1. CsCl-type potassium iodide, +1.6% biaxial strain in the (110) plane: DFT-PBEsol mh* (harmonic average over directions) 0.786 m₀, strain energy Es 1.387 meV/atom, mean in-plane stress (negative in compression) 0.362 GPa